Simulation summary

formula  symmetry  method  result
PuLiNa2Br6  R3  DFT-HSE06  computed band gap 3.40 eV
ZrGeTeSe3  Cmc2_1  r2SCAN+rVV10  shear modulus 17.4 GPa; Young's modulus 43.1 GPa; Poisson ratio 0.24; density 5.42 g/cm³; hydrostatic bulk modulus 22.8 GPa; universal anisotropy index 1.9
Fe2NbV3P6O24  P1  r2SCAN+U  electrons per atom (filled shells, Fe 3d) 6.1; band centre from the valence band top (filled shells, Fe 3d) -4.07 eV; electrons per atom (filled shells, Nb 4d) 2.5; band centre from the valence band top (filled shells, Nb 4d) -6.68 eV; electrons per atom (filled shells, V 3d) 3.0; band centre from the valence band top (filled shells, V 3d) -2.37 eV
HfSm3K3S8  R-3m  r2SCAN+rVV10  nearest neighbours (Hf–S) 2.59 Å; nearest neighbours (Sm–S) 2.78 Å; nearest neighbours (K–S) 3.16 Å
Au2Y3La  Pmc2_1  DFT-r2SCAN  width of hyperbolic range 0.00 eV; mean interband ε2 from 800 to 2500 nm 31
In2Zn4Y3  C2/m  DFT-r2SCAN  magnetic moment 0.06 μB per atom
MgCu3Te4  P-43m  DFT-r2SCAN  states at the Fermi level 0.60 per eV per atom
ScPt2Zn  Pmmn  DFT-r2SCAN  unscreened plasma energy of free electrons 5.79 eV; least unscreened plasma energy over polarisations 4.60 eV; lowest plasmon 12.32 eV; plasmonic quality −ε1/ε2 at 633 nm 0.41; sunlight absorbed by an opaque piece 38 %; daylight through a 10 nm film 29 %